Q: What does HSE06+D3 give for C4H12I4N2 (#2) (at a pressure of 3 GPa)?
A: The calculated smallest direct gap is 2.703 eV and the hole mass (harmonic mean over directions) is 1.141 m_e.

Q: What does HSE06 give for Fe2CoMn3 (#10) (under biaxial strain of -0.5% in the (010) plane)?
A: The calculated band gap is 0.00 eV.

Task: estimate the WC result for CsCaBiBr6 (P-31m).
Answer: mean electron effective mass 1.25 m_e

Q: What does HSE06 give for Cs2PtTeO6 (#164)?
A: The formation energy is -1.20 eV/atom.

Task: estimate the vdW-DF-cx result for 3R-molybdenum diselenide (uniaxial [0001] strain of +1%).
Answer: hole mass (harmonic mean over directions) 1.036 m_e
In experiments on MoSe2 (phase not stated), the hole mass is 0.67 m_e (monolayer, spin-resolved, lighter of two spin-split valence bands).

Q: What does PBEsol give for FeCoNi2 (#44)?
A: The density is 9.131 g/cm³, the mean distance to the nearest neighbour is 2.452 Å, the lattice constant a is 2.470 Å, the lattice constant b is 8.039 Å, the lattice constant c is 4.253 Å and the mean distance from the Fe site to its 12 nearest neighbours is 2.464 Å.

Q: What does PBEsol give for Fe5Al3 (Cmmm) (+1.5% uniaxial strain along [001], other dimensions held)?
A: The density of states within about 0.2 eV of the Fermi level is 0.999 states/eV per atom, the spin polarisation near the Fermi level is -30.14 %, the largest spin moment on one atom is 2.038 μB, the energy relative to the unstrained cell is 2.955 meV/atom and the uniaxial stress, positive in tension is 5.585 GPa.

Q: What does HSEsol give for cesium tetrafluoromanganate(II) (#139)?
A: The volume is 19.1 Å³/atom.

Task: estimate the LDA result for PdAl2 (Fm-3m) (at 4 GPa).
Answer: calculated band gap 0.00 eV

Task: estimate the r2SCAN result for iron antimonate (#109) (in the FeBiO4 lattice).
Answer: mean distance to the nearest neighbour 1.975 Å

Q: What does r2SCAN+D3(BJ) give for BiSbS4 (#1) (P1 configuration, 50% heteroatomic pairs)?
A: The density is 5.320 g/cm³, the mean distance to the nearest neighbour is 2.379 Å, the lattice constant a is 7.941 Å, the lattice constant b is 8.039 Å and the lattice constant c is 9.525 Å.

Task: estimate the r2SCAN result for Au7Cu (Cmmm) (remark: without LO-TO splitting).
Answer: highest zone-center phonon frequency 184 cm-1